First-principles data

| Crystal | Symmetry | System | Method | Remark | Result |
|---|---|---|---|---|---|
| Al8Hf3Sc | P3m1 | neutral Al monovacancy (VAl) (site 3 of 4), pure-element reservoirs, 36-atom supercell | hybrid DFT (HSE06) | doubtful: it includes the strain energy of another functional's geometry | E_f 2.04 eV |
| LaAu | Pnma | (001) surface, 5.9 Å film | hybrid DFT (HSE06) | doubtful: it includes the strain energy of another functional's geometry | surface energy per unit area 0.98 J/m2 |
| gamma-MnO2 | C2/m | - | DFT (LDA) | not the ground state | magnetization M 1.00 Bohr magnetons per atom |
| GeNi2Zn2 | - | thin (10-10)-oriented layer, thickness ≈ 14 Å, indices referred to the ordered cell, Pd substituted for the outermost Ni | DFT (PBEsol) | - | N(E) within ~0.2 eV of EF 0.432 states/eV per atom |
| AlB2Mg2Rh5 | P4/mbm | Ga replacing B (GaB), 1-in-8 replacement | DFT (r2SCAN) | - | N(E) within ~0.4 eV of EF 0.272 states/eV per atom |
| LaNiP2Sc(10-10) | P6_3mc | slab thickness = 3.5 Å | MACE-MPA-0 (machine-learned potential) | - | surface energy per unit area 1.32 J/m2 |
| Ag3NaS2 | Fd-3m | Ni replacing Ag (NiAg), 1-in-12 replacement | BLYP | - | calculated HOMO-LUMO gap 0.000 eV |
| ordered Cd0.2Hg0.6Zn0.2Se(010) | Imm2 | slab thickness = 8.5 Å | r²SCAN+D4 | doubtful: it includes the strain energy of another functional's geometry | surface energy per unit area 0.33 J/m2 |
| MoNbRhTa | F-43m | neutral Rh monovacancy (VRh), 32-site supercell | AM05 | - | N(E) within ~0.4 eV of EF 0.852 states/eV per atom |
| Cl6Na2Zr | R-3 | nanosheet, 1 ML | DFT (LDA) | doubtful | hole effective mass (harmonic mean over directions) 5.491 m₀ |
| Cu4MnTe4(001) | I-42m | slab thickness = 11.8 Å | DFT (PBEsol) | - | surface energy per unit area 0.58 J/m2 |
| MgZn2HgSSe3 | Pm | - | DFT (r2SCAN) | doubtful: it includes the strain energy of another functional's geometry | ΔEf -0.87 eV per atom |